First-principles data

r²SCAN predicts that gadolinium chromium silicide (GdCr3Si2) (space group P6/mmm) has a G of 85 GPa and an elastic modulus (E) of 197 GPa.

r²SCAN predicts that Li2NiGa3 (space group P-3m1) has a volume of 13.1 Å^3/atom.